DFT results

conversion of adsorbed CH₃NC(CH₃)NCH₂ and adsorbed oxygen into adsorbed CH₃NC(CH₃)NCH and adsorbed OH on Rh(111) by harmonic transition-state theory on RPBE//rev-vdW-DF2 → log₁₀(k1/s⁻¹), forward step, per site with θ = 1 for each adsorbed reactant, T = 200 °C -0.3, log₁₀(k1/s⁻¹), forward step, per site with θ = 1 for each adsorbed reactant, T = 300 °C 2.1, log₁₀(k1/s⁻¹), forward step, per site with θ = 1 for each adsorbed reactant, T = 400 °C 3.7, base-10 logarithm of the per-site reverse rate constant in s⁻¹ at 300 °C and unit coverages 4.3
methylated amorphous SiO2 (a model of SiOCH), with 2.8 Si-CH3 and 1.4 OH per nm², reaction O-H* + BCl3 → O-BCl2* + HCl, 1.45 nm² cell, gas at 10 Pa by transition-state theory on rev-vdW-DF2//r²SCAN+rVV10 (remark: this method missed its lab check on sticking probabilities; one patch of a glass that a learned potential made; the slab may have a lower form) → log10(r_net / s⁻¹) per site at 150 °C, competing reactions neglected -1.6, log10(r_net / s⁻¹) per site at 250 °C, competing reactions neglected -1.3, log10(r_net / s⁻¹) per site at 350 °C, competing reactions neglected -1.0, log10(r_net / s⁻¹) per site at 450 °C, competing reactions neglected -0.8
gas-phase reaction Rh(EtCp)(chd) + NH3 → Rh(NH2)(chd) + EtCpH, chd: 1,3-cyclohexadiene by PBE0-D3(BJ) → magnitude of the imaginary frequency at the transition state 463 cm^-1, breaking N-H bond length in the transition state 1.608 Å, breaking Rh-C bond length in the transition state 3.121 Å, C-H distance of the forming bond at the TS 1.198 Å, Rh-N distance of the forming bond at the TS 2.049 Å
the reaction NH2* → NH* + H* on Mo(110) by rev-vdW-DF2 (remark: not checked against measurements) → reaction energy at infinite separation of the adsorbed species -0.92 eV